{"formula": "O28Ta8VZn7", "sg": "P1, #1", "xc": "PBE0", "remark": "the magnetic order is undecided", "total magnetic moment per atom [μB per atom]": 0.07}
{"formula": "I4MnSn", "sg": "C2/m, #12", "xc": "r²SCAN+U", "total magnetic moment per atom [μB per atom]": 0.00}
{"formula": "AsCuO4", "sg": "C2/c, #15", "xc": "r²SCAN", "total magnetic moment per atom [μB per atom]": 0.00}
{"formula": "CaS4Y2", "sg": "Pnma, #62", "xc": "r²SCAN", "total magnetic moment per atom [μB per atom]": 0.00}
{"formula": "CdMgPd", "sg": "P6_3/mmc, #194", "xc": "r²SCAN", "total magnetic moment per atom [μB per atom]": 0.00}
{"formula": "Co2In8Mn", "sg": "Cmmm, #65", "xc": "r²SCAN", "total magnetic moment per atom [μB per atom]": 0.00}
{"formula": "Sb2Se4Si", "sg": "R-3m, #166", "xc": "rev-vdW-DF2", "total magnetic moment per atom [μB per atom]": 0.00}
{"formula": "Cd4PdSr", "sg": "Cmcm, #63", "xc": "r²SCAN", "total magnetic moment per atom [μB per atom]": 0.00}